Computed values

Crystal	Functional	Remark	Reaction energy (each species adsorbed separately) [eV]
reaction Ti(CH3)2Cp2* → Ti(CH3)2(Cp)* + (Cp)* on Si/Ti-terminated C54-TiSi2(131) (axes a < b < c)	rev-vdW-DF2	this method puts whole depositions too far uphill	-2.27